Crystal, Space group, System, Method, Bulk resistivity at room temperature [micro-ohm cm]
Mg7Zn, Fm-3m, -, DFT (r2SCAN), 6.0
WIr2, Cmcm, on the lattice of WNi2, DFT (r2SCAN), 9.7